DFT results

Q: What does harmonic transition-state theory on rev-vdW-DF2 give for the reaction MoH2(Cp)* → MoH(Cp)* + H* on Si-terminated Mo5Si3(110) (remark: this method missed its lab check on barriers)?
A: The log10 of the forward rate constant in s⁻¹ at 200 °C is 13.0, the log10 of the forward rate constant in s⁻¹ at 300 °C is 13.1, the log10 of the forward rate constant in s⁻¹ at 400 °C is 13.1 and the log10 kb (s⁻¹ per site, unit coverages) at 300 °C is 10.3.

Q: What does harmonic transition-state theory on RPBE//rev-vdW-DF2 give for the reaction CH2CHCC* → CHCHCC* + H* on Rh(100)?
A: The log10 of the forward rate constant in s⁻¹ at 200 °C is 8.9, the log10 of the forward rate constant in s⁻¹ at 300 °C is 9.6, the log10 of the forward rate constant in s⁻¹ at 400 °C is 10.1 and the log10 kb (s⁻¹ per site, unit coverages) at 300 °C is 8.7.

Task: estimate the harmonic transition-state theory on optB88-vdW//rev-vdW-DF2 result for the surface reaction cyclo[CCHCHCHCH]* -> cyclo[CCCHCHCH]* + H* on the (001) face of η2-CuAl, Al/Cu-terminated, in the b < c < a setting (remark: the same calculation in rev-vdW-DF2 missed its lab check on barriers).
Answer: log10 of the forward rate constant in s⁻¹ at 200 °C -5.4, log10 of the forward rate constant in s⁻¹ at 300 °C -2.1, log10 of the forward rate constant in s⁻¹ at 400 °C 0.1 and log10 kb (s⁻¹ per site, unit coverages) at 300 °C -0.2

Task: estimate the harmonic transition-state theory on rev-vdW-DF2 result for N2H4(ad) → NH2NH(ad) + H(ad) on EtCp/Ir(111) (EtCp precoverage 1.9 × 10¹⁴ cm⁻²) (A = 1.61 nm²) (remark: this method missed its lab check on clean surfaces' barriers).
Answer: log10 of the forward rate constant in s⁻¹ at 200 °C 5.7, log10 of the forward rate constant in s⁻¹ at 300 °C 6.8, log10 of the forward rate constant in s⁻¹ at 400 °C 7.5 and log10 kb (s⁻¹ per site, unit coverages) at 300 °C 6.3

Q: What does harmonic transition-state theory on optB88-vdW//rev-vdW-DF2 give for the reaction Ti(N(CH3)2)4* → Ti(N(CH3)2)3* + N(CH3)2* on Si/Ti-terminated Ti5Si3(0001) (remark: the same calculation in rev-vdW-DF2 missed its lab check on barriers; the program warned about an electronic state)?
A: The log10 of the forward rate constant in s⁻¹ at 200 °C is 4.7, the log10 of the forward rate constant in s⁻¹ at 300 °C is 5.9, the log10 of the forward rate constant in s⁻¹ at 400 °C is 6.7, the log10 kb (s⁻¹ per site, unit coverages) at 300 °C is -3.8 and the log10 of the reactive sticking coefficient at 300 °C is 0.0.

Task: estimate the harmonic transition-state theory on optB88-vdW//rev-vdW-DF2 result for the elementary step Mo(acac)3* → Mo(CH3C(O)CC(CH3)O)(acac)2* + H* on Mo(110) with 11.4 Si nm⁻² preadsorbed (1.75 nm² cell, acac: acetylacetonate) (remark: the same calculation in rev-vdW-DF2 missed its lab check on clean surfaces' barriers; may be too fast, as any rise to the separated fragments isn't counted).
Answer: log10 of the forward rate constant in s⁻¹ at 200 °C 6.2, log10 of the forward rate constant in s⁻¹ at 300 °C 7.4, log10 of the forward rate constant in s⁻¹ at 400 °C 8.3 and log10 of the reactive sticking coefficient at 300 °C -0.1

Task: estimate the harmonic transition-state theory on optB88-vdW//rev-vdW-DF2 result for the reaction SiHCl3* → SiHCl2* + Cl* on Si-terminated NbSi2(10-12) precovered with 9.1 Cl per nm² (1.53 nm² cell) (remark: the same calculation in rev-vdW-DF2 missed its lab check on clean surfaces' barriers; the surface itself rearranges; the layer rearranges into a lower form than its reference; an adsorbed state may be short-lived; the layer has a lower arrangement that the search missed; counts from the reactant's rearranged layer; the top may be too high, as its layer is in a higher form than the reactant's; the search may have missed a lower arrangement of the layer; may include a further rebuilding of the surface).
Answer: log10 of the forward rate constant in s⁻¹ at 200 °C -12.1, log10 of the forward rate constant in s⁻¹ at 300 °C -8.0 and log10 of the forward rate constant in s⁻¹ at 400 °C -5.1

Task: estimate the harmonic transition-state theory on r2SCAN+rVV10//rev-vdW-DF2 result for hydrogenation of the surface acac ligand to Hacac* by HCOOH*, leaving HCOO*, on Pt(111) (Hacac: acetylacetone (enol), acac: acetylacetonate) (remark: the same calculation in rev-vdW-DF2 missed its lab check on barriers).
Answer: log₁₀(k1/s⁻¹), forward step, per site with θ = 1 for each adsorbed reactant, T = 200 °C 12.3, log₁₀(k1/s⁻¹), forward step, per site with θ = 1 for each adsorbed reactant, T = 300 °C 12.3, log₁₀(k1/s⁻¹), forward step, per site with θ = 1 for each adsorbed reactant, T = 400 °C 12.3 and log10 kb (s⁻¹ per site, unit coverages) at 300 °C 9.5

Task: estimate the harmonic transition-state theory on r2SCAN+rVV10//rev-vdW-DF2 result for the reaction TiCpCl3* + H* → TiCpCl2* + HCl* on Si-terminated C54-TiSi2(111) precovered with 13.9 H per nm² (A = 1.36 nm²) (remark: the same calculation in rev-vdW-DF2 missed its lab check on clean surfaces' barriers; the surface itself rearranges; may include a further rebuilding of the surface; may be too fast, as any rise to the separated fragments isn't counted).
Answer: log₁₀(k1/s⁻¹), forward step, per site with θ = 1 for each adsorbed reactant, T = 200 °C -3.3, log₁₀(k1/s⁻¹), forward step, per site with θ = 1 for each adsorbed reactant, T = 300 °C -0.4 and log₁₀(k1/s⁻¹), forward step, per site with θ = 1 for each adsorbed reactant, T = 400 °C 1.6

Task: estimate the harmonic transition-state theory on optB88-vdW//rev-vdW-DF2 result for the reaction CH2NH* → CH2* + NH* on Al-terminated D023-ZrAl3(110) (remark: the same calculation in rev-vdW-DF2 missed its lab check on barriers).
Answer: log10 of the forward rate constant in s⁻¹ at 200 °C 3.8, log10 of the forward rate constant in s⁻¹ at 300 °C 5.5, log10 of the forward rate constant in s⁻¹ at 400 °C 6.8, log10 kb (s⁻¹ per site, unit coverages) at 300 °C -7.6 and log10 of the reactive sticking coefficient at 300 °C 0.0

Task: estimate the harmonic transition-state theory on rev-vdW-DF2 result for bond scission in SiICH3* yielding SiCH3* + I* on Si-terminated HfSi(210) (axes chosen so that b < c < a) (remark: this method missed its lab check on barriers).
Answer: log10 of the forward rate constant in s⁻¹ at 200 °C 10.7, log10 of the forward rate constant in s⁻¹ at 300 °C 11.0, log10 of the forward rate constant in s⁻¹ at 400 °C 11.3 and log10 kb (s⁻¹ per site, unit coverages) at 300 °C 11.7

Q: What does harmonic transition-state theory on r2SCAN+rVV10//rev-vdW-DF2 give for the reaction Al(CH3)2Cl* → Al(CH3)Cl* + CH3* on Al/Sc-terminated Al3Sc(111) precovered with 5.2 I per nm² (A = 1.16 nm²) (remark: the same calculation in rev-vdW-DF2 missed its lab check on clean surfaces' barriers; the layer rearranges into a higher form than its reference, and a lower one may exist; may be too fast, as any rise to the separated fragments isn't counted)?
A: The log10 of the forward rate constant in s⁻¹ at 200 °C is 2.7, the log10 of the forward rate constant in s⁻¹ at 300 °C is 4.2 and the log10 of the forward rate constant in s⁻¹ at 400 °C is 5.3.

Q: What does harmonic transition-state theory on r2SCAN+rVV10//rev-vdW-DF2 give for the reaction CH3N* → CH3* + N* on Sc/Si-terminated ScSi(010) (axes c < a < b) (remark: the same calculation in rev-vdW-DF2 missed its lab check on barriers)?
A: The log10 of the forward rate constant in s⁻¹ at 200 °C is -2.8, the log10 of the forward rate constant in s⁻¹ at 300 °C is 0.1, the log10 of the forward rate constant in s⁻¹ at 400 °C is 2.2 and the log10 kb (s⁻¹ per site, unit coverages) at 300 °C is -5.8.

Q: What does harmonic transition-state theory on optB88-vdW//rev-vdW-DF2 give for the dissociation of SiH3N(CH3)2* into N(CH3)2* and SiH3* on the Si-terminated TaSi2(10-12) slab precovered by CH3 at 7.9 per nm² (A = 1.53 nm²) (remark: the same calculation in rev-vdW-DF2 missed its lab check on clean surfaces' barriers; the surface itself rearranges; an adsorbed state may be short-lived; it may split as it lands; the layer has a lower arrangement that the search missed; the saddle has no imaginary mode on a rigid slab; the layer rearranges into a higher form than its reference, and a lower one may exist; may be too fast, as any rise to the separated fragments isn't counted)?
A: The log10 of the forward rate constant in s⁻¹ at 200 °C is -7.0, the log10 of the forward rate constant in s⁻¹ at 300 °C is -4.1 and the log10 of the forward rate constant in s⁻¹ at 400 °C is -2.1.

Task: estimate the harmonic transition-state theory on r2SCAN+rVV10//rev-vdW-DF2 result for the reaction Ru(dmbd)(CO)3* → Ru(dmbd)(CO)2* + CO* on Ru(0001) precovered with 7.5 NH per nm² (1.59 nm² cell, dmbd: 2,3-dimethylbutadiene) (remark: the same calculation in rev-vdW-DF2 missed its lab check on clean surfaces' barriers; a ligand is bound by another atom than usual; the layer has a lower arrangement that the search missed; may be too fast, as any rise to the separated fragments isn't counted).
Answer: log10 of the forward rate constant in s⁻¹ at 200 °C 12.1, log10 of the forward rate constant in s⁻¹ at 300 °C 12.4 and log10 of the forward rate constant in s⁻¹ at 400 °C 12.7

Task: estimate the harmonic transition-state theory on r2SCAN+rVV10//rev-vdW-DF2 result for the reaction Mo(PF3)* → Mo* + PF3* on Mo/Si-terminated tetragonal MoSi2(110) (remark: the same calculation in rev-vdW-DF2 missed its lab check on barriers; a ligand is bound by another atom than usual; the saddle has no imaginary mode on a rigid slab).
Answer: log10 of the forward rate constant in s⁻¹ at 200 °C 10.6, log10 of the forward rate constant in s⁻¹ at 300 °C 11.0 and log10 of the forward rate constant in s⁻¹ at 400 °C 11.2